Calculated properties

compound	system	functional	remark	F–Si bond length [Å]	adsorbate–surface F–Hf bond length [Å]	perpendicular height above the outermost heavy atom of the adsorbate-free substrate [Å]
fluorinated (001) surface of monoclinic HfO2 with a bridging F coverage of 7.6 nm⁻²	F atom (in F3Si; bonded to Si, and to Hf of the surface) of reacted SiF4 (split into F3Si (on Hf and O) and F (on Hf)), at a coverage of 0.95/nm²	r2SCAN+rVV10	one of several forms of this termination; the surface is metastable, as it has a lower form; other products may be lower	1.62	2.38	1.0